Simulation summary

| formula | symmetry | system | method | heat of formation [eV per atom] |
|---|---|---|---|---|
| LiMn2FeTe4 | I-42m | - | r2SCAN+rVV10 | -0.48 |
| Y4O5 | C2 | - | DFT (r2SCAN) | -3.53 |
| Al3Si4Sb3 | P1 | spin-paired calculation | r2SCAN+rVV10 | -0.07 |
| Cu3Ga | I4/mmm | no spin | DFT (r2SCAN) | -0.10 |
| YGaMoO6 | P21/c | - | DFT (r2SCAN) | -2.60 |
| Cu2TaAl | Fm-3m | - | DFT (r2SCAN) | -0.03 |
| Mn5SiO12 | C2/m | - | r2SCAN+U | -2.02 |
| La4Co5Ru | C2 | - | DFT (r2SCAN) | -0.05 |
| TiAsH | P-6m2 | - | DFT (r2SCAN) | -0.77 |
| MgFe3Ni4Sb4 | P-43m | - | DFT (r2SCAN) | -0.17 |
| TiRu3O6 | P6/mmm | - | r2SCAN+U | -1.47 |
| Sc2MgGeP4 | R-3m | - | r2SCAN+rVV10 | -0.84 |
| Y2PtAl | Amm2 | - | DFT (r2SCAN) | -0.89 |
| Ga4Bi3Sb | P-43m | - | r2SCAN+rVV10 | -0.04 |
| alpha-dimagnesium diphosphate | P21/c | - | DFT (r2SCAN) | -2.77 |
| MnFeGa2Rh4O12 | Pmm2 | - | r2SCAN+U | -1.47 |
| NiPd6In | Fm-3m | - | DFT (r2SCAN) | -0.20 |
| Al2Sn3N4 | P3m1 | - | r2SCAN+rVV10 | -0.70 |
| Ag2ScRuO5 | P21/c | - | DFT (r2SCAN) | -1.51 |
| Sc2ZrO5 | P63/mmc | - | DFT (r2SCAN) | -3.62 |
| In5Se6 | C2/m | - | r2SCAN+rVV10 | -0.63 |
| Sr3LaWN5 | C2/c | - | DFT (r2SCAN) | -1.17 |
| K3SbSe4 (potassium tetraselenoantimonate) | R3c | - | r2SCAN+rVV10 | -1.03 |
| YNbCo | R-3m | - | DFT (r2SCAN) | 0.17 |